At the PBEsol on rescaled r2SCAN geometries level, (111) cleavage with Co replacing Al atoms at the fracture plane in Al (Fm-3m, #225) (Co areal density 3.63 nm⁻², i.e. 1 per 4 in-plane primitive cells, uncharged cell, interlayer spacing 2.30 Å at the cut) (remark: the same calculation in r2SCAN missed its lab check; may be of another magnetic state) shows a change in relaxed ideal work of fracture per Co atom (energy at the new surface minus that in the bulk, negative if embrittling) of 0.37 eV and a change in relaxed work of separation ΔW_sep/W_sep,0 relative to the pure crystal of 10.7 %.